Computed values

We ran PBEsol on K3TaNb2O9 (P4/mmm) (+1.12% shear strain between [001] and [110]) and found that its computed smallest direct gap is 2.179 eV.
When DyNi6Ga6 (P6/mmm) is calculated with PBE, the volume is 14 Å³ per atom.